Calculated properties

Calculations on Cd$_{2}$Mg$_{2}$SeTe$_{3}$ (No. 156) with r²SCAN+rVV10 yield a harmonic mean of the directional hole effective masses of 0.360 m_0.

With SCAN+rVV10, we obtain for MgZn$_{3}$S$_{2}$Te$_{2}$ (No. 38) a harmonic mean of the directional hole effective masses of 0.343 m_0.